{"compound": "SnGeSb4Se8", "system": "two-dimensional (2D) nanosheet", "method": "PBE+D3(BJ)", "remark": "doubtful: the gap is so narrow that the bands may be crossed or inverted", "calculated band gap E_g [eV]": 0.1}
{"compound": "rock-salt CaO", "space_group": "#225", "method": "r2SCANh+D4+SOC", "calculated min. direct gap [eV]": 5.468, "expt.": "smallest direct gap 6.88 eV (NaCl type, single crystal, 2 K, direct gap at X point)"}